Computed values

- isolated neutral Fe–Ga atom pair, lowest-lying state found, central collision (b = 0), energy in the centre-of-mass frame: scalar-relativistic Hartree-Fock (remark: not checked against measurements) classical turning point at 1000 eV 0.535 Å, classical turning point at 3000 eV 0.3809 Å
- isolated neutral S–Ru atom pair, lowest-lying state found, central collision (b = 0), energy in the centre-of-mass frame: scalar-relativistic LDA (remark: not checked against measurements) classical turning point at 1000 eV 0.543 Å, classical turning point at 3000 eV 0.3715 Å
- isolated neutral B–La atom pair, lowest-lying state found, central collision (b = 0), energy in the centre-of-mass frame: scalar-relativistic r2SCAN (remark: not checked against measurements) classical turning point at 300 eV 0.627 Å, classical turning point at 1000 eV 0.414 Å, classical turning point at 3000 eV 0.2611 Å
- isolated neutral Cl–Re atom pair, lowest-lying state found, central collision (b = 0), energy in the centre-of-mass frame: scalar-relativistic PBE0 (remark: not checked against measurements) classical turning point at 300 eV 0.828 Å, classical turning point at 1000 eV 0.592 Å, classical turning point at 3000 eV 0.419 Å
- isolated neutral Br–Os atom pair, lowest-lying state found, central collision (b = 0), energy in the centre-of-mass frame: scalar-relativistic PBE0 (remark: not checked against measurements) classical turning point at 300 eV 0.926 Å, classical turning point at 1000 eV 0.685 Å, classical turning point at 3000 eV 0.506 Å
- an isolated pair of neutral Ar and Pt atoms, lowest electronic state found, head-on collision, by centre-of-mass energy: scalar-relativistic PBE0 (remark: not checked against measurements; lacks spin-orbit coupling, which matters here) classical turning point at 1 eV 1.968 Å, classical turning point at 3 eV 1.791 Å, classical turning point at 10 eV 1.570 Å, classical turning point at 30 eV 1.342 Å, classical turning point at 100 eV 1.076 Å
- isolated neutral Co–In atom pair, lowest-lying state found, central collision (b = 0), energy in the centre-of-mass frame: scalar-relativistic ωB97M-V (remark: not checked against measurements) classical turning point at 1 eV 1.982 Å, classical turning point at 3 eV 1.850 Å, classical turning point at 10 eV 1.619 Å, classical turning point at 30 eV 1.373 Å, classical turning point at 100 eV 1.097 Å, classical turning point at 300 eV 0.847 Å
- isolated neutral H–Ru atom pair, lowest-lying state found, central collision (b = 0), energy in the centre-of-mass frame: scalar-relativistic ωB97M-V (remark: not checked against measurements) classical turning point at 1000 eV 0.1886 Å, classical turning point at 3000 eV 0.101 Å
- isolated neutral K–Zr atom pair, lowest-lying state found, central collision (b = 0), energy in the centre-of-mass frame: scalar-relativistic Hartree-Fock (remark: not checked against measurements) classical turning point at 1 eV 2.633 Å, classical turning point at 3 eV 2.181 Å, classical turning point at 10 eV 1.771 Å, classical turning point at 30 eV 1.436 Å, classical turning point at 100 eV 1.087 Å, classical turning point at 300 eV 0.819 Å
- an isolated pair of neutral Cu and Lu atoms, lowest electronic state found, head-on collision, by centre-of-mass energy: scalar-relativistic Hartree-Fock (remark: not checked against measurements) classical turning point at 3 eV 1.947 Å, classical turning point at 10 eV 1.602 Å, classical turning point at 30 eV 1.333 Å, classical turning point at 100 eV 1.071 Å, classical turning point at 300 eV 0.851 Å, classical turning point at 1000 eV 0.644 Å
- an isolated pair of neutral Mn and Mo atoms, lowest electronic state found, head-on collision, by centre-of-mass energy: scalar-relativistic MP2 (remark: not checked against measurements) classical turning point at 1 eV 2.129 Å, classical turning point at 100 eV 0.985 Å, classical turning point at 300 eV 0.793 Å, classical turning point at 1000 eV 0.593 Å, classical turning point at 3000 eV 0.412 Å
- isolated neutral Be–Zr atom pair, lowest-lying state found, central collision (b = 0), energy in the centre-of-mass frame: scalar-relativistic LDA (remark: not checked against measurements) classical turning point at 1000 eV 0.3486 Å, classical turning point at 3000 eV 0.2058 Å
- neutral Na atom interacting with a second neutral Na atom in vacuum, lowest-lying state found, central collision (b = 0), energy in the centre-of-mass frame: scalar-relativistic CCSD(T) (remark: not checked against measurements) classical turning point at 1000 eV 0.3276 Å, classical turning point at 3000 eV 0.1954 Å
- isolated neutral He–Mn atom pair, lowest-lying state found, central collision (b = 0), energy in the centre-of-mass frame: scalar-relativistic LDA (remark: not checked against measurements) classical turning point at 1000 eV 0.2173 Å, classical turning point at 3000 eV 0.1155 Å
- isolated neutral Zr–I atom pair, lowest-lying state found, central collision (b = 0), energy in the centre-of-mass frame: scalar-relativistic r2SCAN (remark: not checked against measurements; r2SCAN's free Zr atom has a configuration that isn't the lowest in CCSD(T)) classical turning point at 1 eV 2.061 Å, classical turning point at 3 eV 1.980 Å, classical turning point at 10 eV 1.807 Å, classical turning point at 30 eV 1.570 Å, classical turning point at 100 eV 1.256 Å
- an isolated pair of neutral Zn and As atoms, lowest electronic state found, head-on collision, by centre-of-mass energy: scalar-relativistic LDA (remark: not checked against measurements) classical turning point at 1 eV 1.810 Å, classical turning point at 3 eV 1.682 Å, classical turning point at 10 eV 1.479 Å, classical turning point at 30 eV 1.253 Å, classical turning point at 100 eV 1.001 Å, classical turning point at 300 eV 0.795 Å
- isolated neutral V–Ge atom pair, lowest-lying state found, central collision (b = 0), energy in the centre-of-mass frame: scalar-relativistic LDA (remark: not checked against measurements) classical turning point at 1000 eV 0.531 Å, classical turning point at 3000 eV 0.3733 Å
- isolated neutral Co–I atom pair, lowest-lying state found, central collision (b = 0), energy in the centre-of-mass frame: scalar-relativistic r2SCAN (remark: not checked against measurements; r2SCAN's free Co atom has a configuration that isn't the lowest in CCSD(T)) classical turning point at 1 eV 1.812 Å, classical turning point at 3 eV 1.734 Å, classical turning point at 10 eV 1.574 Å, classical turning point at 30 eV 1.361 Å, classical turning point at 100 eV 1.095 Å
- isolated neutral Mo–In atom pair, lowest-lying state found, central collision (b = 0), energy in the centre-of-mass frame: scalar-relativistic r2SCAN (remark: not checked against measurements) classical turning point at 1 eV 2.170 Å, classical turning point at 3 eV 2.022 Å, classical turning point at 10 eV 1.771 Å, classical turning point at 30 eV 1.507 Å, classical turning point at 100 eV 1.203 Å, classical turning point at 300 eV 0.938 Å
- isolated neutral Cu–As atom pair, lowest-lying state found, central collision (b = 0), energy in the centre-of-mass frame: scalar-relativistic r2SCAN (remark: not checked against measurements) classical turning point at 1000 eV 0.568 Å, classical turning point at 3000 eV 0.3961 Å
- isolated neutral H–Os atom pair, lowest-lying state found, central collision (b = 0), energy in the centre-of-mass frame: scalar-relativistic LDA (remark: not checked against measurements; lacks spin-orbit coupling, which matters here) classical turning point at 1 eV 1.113 Å, classical turning point at 3 eV 1.053 Å, classical turning point at 10 eV 0.923 Å, classical turning point at 30 eV 0.750 Å, classical turning point at 100 eV 0.544 Å
- an isolated pair of neutral H and Li atoms, lowest electronic state found, head-on collision, by centre-of-mass energy: scalar-relativistic MP2 (remark: not checked against measurements) classical turning point at 1 eV 0.950 Å, classical turning point at 3 eV 0.844 Å, classical turning point at 10 eV 0.639 Å, classical turning point at 100 eV 0.1935 Å, classical turning point at 300 eV 0.0945 Å
- an isolated pair of neutral Co and Nb atoms, lowest electronic state found, head-on collision, by centre-of-mass energy: scalar-relativistic ωB97M-V (remark: not checked against measurements) classical turning point at 1 eV 1.647 Å, classical turning point at 3 eV 1.544 Å, classical turning point at 10 eV 1.393 Å, classical turning point at 30 eV 1.218 Å, classical turning point at 100 eV 0.997 Å, classical turning point at 300 eV 0.796 Å
- neutral Mg atom interacting with a second neutral Mg atom in vacuum, lowest-lying state found, central collision (b = 0), energy in the centre-of-mass frame: scalar-relativistic CCSD(T) (remark: not checked against measurements) classical turning point at 1000 eV 0.346 Å, classical turning point at 3000 eV 0.2117 Å